First-principles data

HfZr2Ti3N6 (space group C2/m), (100) facet, 14.0 Å thick layer / optB88-vdW / work function: 2.77 eV
Li4SbVO6 (space group C2), v_O^{0} defect (site 2 of 3), supercell of 36 atoms / DFT (PBE) / net spin moment of the cell: 6.001 μB / largest spin moment on one atom: 1.841 μB
ordered Ga0.4Al0.6As, (100)-cut slab, roughly 8 Å in thickness, corresponding to a {110} face of the cubic parent / DFT (PBEsol) / ionization energy: 5.24 eV
Bi2Te2Se (space group R-3m), sheet, 1 layer / r²SCAN+D3(BJ) / ionization energy: 5.58 eV